Computed values

Calculations on tetragonal Mg2 Si1 Te4 (space group I-42m) with HSE06 hybrid DFT yield a calculated electronic band gap of 2.3 eV.

Calculations on CsCdInAs2 (space group C2/m) with r2SCAN+rVV10 yield an energy offset between the first and second valence bands of 0.05 eV.

With r2SCAN+rVV10 shifted to the HSE06 gap, we obtain for triclinic C15H16N4O (space group P-1) a direct absorption edge (α = 1 μm⁻¹) of 4.06 eV, a calculated absorption onset energy minus bandgap of 0.00 eV, a direct absorption edge (α = 10 μm⁻¹) of 4.11 eV, a direct absorption coefficient at 589 nm of 0.00 per μm and an ideal solar conversion efficiency of a 0.5 micron thick PV cell without phonon-assisted absorption of 0.0 %.

With r2SCAN meta-GGA, we obtain for monoclinic Ge4 Rh2 Sc3 (space group C2/m) an optical absorption per unit volume of a small spherical particle in water between 400 and 700 nm of 15 μm²/μm³ and an optical absorption per unit volume of a small spherical particle in water between 700 and 1350 nm of 5.4 μm²/μm³.

Calculations on monoclinic Fe1 Na2 O8 P2 Zn1 (space group P2_1/c) with r2SCAN+U yield a magnitude of CQ(Zn) of 25.0 MHz, a maximum zinc nuclear quadrupole resonance (NQR) frequency of 6.71 MHz, a principal EFG component Vzz at the Fe site of 11.9 ×10²¹ V/m², an EFG asymmetry parameter η at the Fe site of 0.47, a principal EFG component Vzz at the P site of -0.89 ×10²¹ V/m² and an EFG asymmetry parameter η at the P site of 0.16.

Calculations on Ti2NbAuC (space group P4/mmm) with r2SCAN meta-GGA yield a mean Bader charge on titanium atoms of 1.49 e, a mean Bader charge on niobium atoms of 1.30 e, a mean Bader charge on gold atoms of -2.09 e and a mean Bader charge on carbon atoms of -2.19 e.

Calculations on orthorhombic Mg1 O4 Se1 (space group Cmcm) with r2SCAN meta-GGA yield an elastic modulus c11 of 215 GPa, an elastic modulus c12 of 53.1 GPa, an elastic modulus c13 of 37.8 GPa, an elastic modulus c22 of 109 GPa, an elastic modulus c23 of 31.7 GPa and an elastic modulus c33 of 91.8 GPa.

With r2SCAN shifted to the HSE06 gap+SOC, we obtain for monoclinic Cl6 Cs2 K3 Tl1 (space group C2/m) a direct absorption edge (α = 1 μm⁻¹) of 4.94 eV, a calculated absorption onset energy minus bandgap of 0.02 eV, a direct absorption edge (α = 10 μm⁻¹) of 5.03 eV, a direct absorption coefficient at 589 nm of 0.00 per μm and an ideal solar conversion efficiency of a 0.5 micron thick PV cell without phonon-assisted absorption of 0.0 %.

With r2SCAN meta-GGA, we obtain for rhombohedral In1 Ni2 Rh1 Sc4 (space group R-3m) a mean imaginary part of the interband dielectric function from 800 to 2500 nm of 46.

Calculations on rhombohedral As2 La1 Ni4 (space group R-3m) with r2SCAN meta-GGA yield a La 5d PDOS at EF (states/eV/La atom) of 0.48, a La 4f PDOS at EF (states/eV/La atom) of 0.051, a Ni 3d PDOS at EF (states/eV/Ni atom) of 0.70, an As 4s PDOS at EF (states/eV/As atom) of 0.024 and an As 4p PDOS at EF (states/eV/As atom) of 0.24.

Calculations on ThCr2Si2-type PrNi2As2 (space group I4/mmm) with r2SCAN meta-GGA yield a magnitude of CQ(As) of 115 MHz and a maximum arsenic nuclear quadrupole resonance (NQR) frequency of 57.3 MHz.

Calculations on tetragonal ordered LiMg0.5Hg1.5 (space group P4/mmm) with r2SCAN meta-GGA yield a width of the hyperbolic frequency range of 0.00 eV and a mean imaginary part of the interband dielectric function from 800 to 2500 nm of 30.